According to DD-r2SCAN, a Cd_Ga-Vac_Ga pair in wurtzite GaN (net spin 1 μB at charge +1 and 0 μB at charge 0) (remark: the same atoms are lower as another defect; the carrier changes its orbital on the way; such barriers missed their lab check, and real ones can be far lower) has a classical electron-capture energy barrier from the crossing of the configuration-coordinate curves, initial charge +1 of 0.98 eV, a nonradiative electron capture barrier in the Marcus approximation, charge state +1 before capture of 1.08 eV and a Marcus barrier height for hole trapping at the defect with charge 0 of 0.19 eV.

At the r2SCAN level, a Zn atom (bonded to 4 O; 3.31 Å from the defect) at an O vacancy with one H 4.0 Å away (charge -1; as H on metal; the missing O was bonded to 1 In, 1 Ga and 1 Zn; the metals nearest to the vacant site are Ga at 1.4 Å, In at 1.7 Å, Zn at 2.2 Å, Zn at 3.3 Å and In at 3.5 Å) in InGaZnO4 (amorphous) (remark: such values missed their lab check; a learned potential made the glass; metals trap two of the electrons, and in HSE06 such forms are almost never as stable as charge +1) shows a C_Q (e²qQ/h) of ⁶⁷Zn of 17.1 MHz and an EFG tensor asymmetry of 0.23.

At the r2SCAN level, an O atom (bonded to 3 Ga; 2.72 Å from the defect) at an O vacancy with one H 2.5 Å away (charge -1; as H on metal; the missing O was bonded to 3 Ga; the metals nearest to the vacant site are Ga at 1.1 Å, Ga at 1.6 Å, Ga at 2.5 Å, Ga at 3.1 Å and Ga at 3.4 Å) in amorphous Ga2O3 (remark: not checked against measurements; a learned potential made the glass; metals trap two of the electrons; without the cell's charged background, about 0.2 eV higher per unit of positive charge; with the core hole its sign may differ) shows an O 1s XPS binding energy shift (initial-state approximation) referenced to the mean of all O sites in the defect-free film of 0.45 eV and an O 1s binding energy shift in the initial-state approximation, relative to the same atom without the defect of 0.25 eV.

At the r2SCAN+rVV10//rev-vdW-DF2 level, the reaction Ni(CH2CHCH2)(Cp)* → Ni(CH2CHCH)(Cp)* + H* on Ni/Si-terminated NiSi(111) precovered with 2.6 H per nm² (1.16 nm² cell) (remark: the same calculation in rev-vdW-DF2 missed its lab check on clean surfaces' barriers; the layer rearranges into a higher form than its reference, and a lower one may exist; the surface itself rearranges) shows an activation energy (Ea) relative to the adsorbed reactant state of 1.04 eV.

According to r2SCAN, an excess boron atom in a-W2N (mean over cells, at the highest saddle of the easiest endless path) (remark: a learned potential made the glass) has a closest host-atom distance from B of 2.02 Å and a CN of B of 4.7.

According to harmonic transition-state theory on RPBE//rev-vdW-DF2, the reaction TiCpCl3* → Ti(cyclo[CCHCHCHCH])Cl3* + H* on Si/Ti-terminated C54-TiSi2(131) (axes a < b < c) (remark: an adsorbate's ring lies on the surface, and has nearly left its metal; close to its periodic image, so may depend on the cell's size; the barrier may be too low, as DFT didn't follow the whole path; a much lower path may exist; it probably has a faster way to split) has a log10 of the reverse reaction rate per site in s⁻¹ at unit coverages and 300 °C of 4.5.

At the r2SCAN ΔSCF on HSE06 geometries level, a Si atom (bonded to 3 N at 1.76 to 1.83 Å and 1 Si at 2.58 Å; 1.3 Å from the defect's centre; 3.3 Å into the amorphous Si3N4 from the interface at the N face (000-1) of Al0.25Ga0.75N) at an N vacancy (charge +1; 4.0 Å into the amorphous Si3N4 from the interface at the N face (000-1) of Al0.25Ga0.75N) in a stack of Al0.25Ga0.75N capped with Si3N4 on its polar surfaces (remark: atoms' shifts narrowly missed their lab check; one small model of the interface; the frozen core made Si's shifts 12% too large in test molecules) shows a Si 2p core-level shift with respect to the mean binding energy in the interior of a-Si3N4 without the defect of -0.47 eV.

According to HISS, the O-site Cl dopant in amorphous InGaZnO (In/Ga/Zn = 1/1/2) (at an O site originally bonded to Ga at 1.88 Å, Zn at 2.02 Å, Zn at 2.07 Å, Zn at 2.08 Å, Fermi level at the conduction band minimum, against ½Cl2 and ½O2) (remark: a learned potential made the glass; not checked against measurements; one site in one model; may include the glass's own relaxation) has a defect formation energy, q = +1 of 2.10 eV.

According to r2SCAN+rVV10, the etch reaction CrF3(s) + 2 Hhfac(g) → CrF(hfac)2(g) + 2 HF(g) of bulk CrF3 (R-3c) has an overall energy of reaction per atom etched of 2.06 eV.

According to RPBE//rev-vdW-DF2, CH3NCH(ads) → CH3NC(ads) + H(ads) on the Ni(111) surface has an activation energy (Ea) relative to the adsorbed reactant state of 0.69 eV.

At the r2SCAN level, a W_Al center in wurtzite AlN (net spin 0 μB at charge +3 and 1 μB at charge +2) (remark: such barriers missed their lab check, and real ones can be far lower) shows an Eb,p (classical, CC diagram, q = +2 before capture) of 0.06 eV and a Marcus barrier height for hole trapping at the defect with charge +2 of 0.06 eV.

At the HSE06 ΔSCF on r2SCAN+rVV10 geometries level, an F atom (bonded to Ge of the surface; one of 2 alike) of the adsorbed product of the step WF5* → WF4* + F* (earlier: WF6 dissociates at its bond to F) on clean Ge(100)-p(2×2) with buckled dimers (coverage 0.78 per nm²) (remark: its lab check passed, but had no case like this; the product may have lower forms; less sure, as electrons probably drifted into a level that the hole pulls down) shows an EB(F 1s) (adsorbate-free surface E_vac = 0, calibrated to one experimental line) of 688.40 eV.